Calculated properties

At the r²SCAN+rVV10 level, C5H6BrClN4 in C2/c shows a hole effective mass along b of 16 m₀ and a hole eff. mass (7° from a) of 26 m₀.

At the r²SCAN+U level, MnO24P6Ta3 in P1 shows a m*h (13° off [101]) of 4.8 m₀ and a m*h (13° off [110]) of 5.6 m₀.

At the r²SCAN+rVV10 level, C6H13N3O2S in P-1 shows a m*h (10° off [1−1−1]) of 2.7 m₀, a m*h (24° off [110]) of 3.7 m₀ and a m*h (12° off [1−11]) of 6.6 m₀.

According to r²SCAN+rVV10, Ba6Br3NP2 in C2/m has a hole eff. mass (4° from a) of 6.7 m₀, a hole effective mass along b of 8.9 m₀ and a hole effective mass at 4 degrees from the direction perpendicular to the ab plane of 21 m₀.

At the r²SCAN+rVV10 level, RbCdAuS2 in Pcca shows a m*h,a of 0.64 m₀, a hole effective mass along b of 0.83 m₀ and a hole effective mass along the c axis of 2.3 m₀.

At the DFT-r2SCAN level, B3LiS6Sr in Cc shows a mh* (⊥ bc plane) of 1.4 m₀, a hole effective mass along b of 2.8 m₀ and a hole effective mass along the c axis of 12 m₀.

At the DFT-r2SCAN level, ZrNF in P21/c shows a hole effective mass along the c axis of 0.65 m₀ and a hole effective mass along b of 0.75 m₀.

According to r²SCAN+rVV10, Na2PdTe2 in Cmc2_1 has a hole effective mass along the c axis of 0.52 m₀, a hole effective mass along b of 0.95 m₀ and a m*h,a of 2.0 m₀.

According to r²SCAN+rVV10, Se4Te2W3 in P-6m2 has an effective hole mass parallel to the ab plane of 0.59 m₀.

According to DFT-r2SCAN, Sr2CmOsO6 in P2_1/c has a hole effective mass along b of 2.4 m₀, a hole effective mass at 11 degrees from the direction perpendicular to the ab plane of 2.5 m₀ and a hole eff. mass (11° from a) of 3.0 m₀.

At the DFT-r2SCAN level, B2CaS4 in Cccm shows a hole effective mass along b of 0.43 m₀, a m*h,a of 0.72 m₀ and a hole effective mass along the c axis of 1.4 m₀.

According to DFT-r2SCAN, B4LaMo in Pbam has a hole effective mass along the c axis of 0.39 m₀, a m*h,a of 0.67 m₀ and a hole effective mass along b of 1.4 m₀.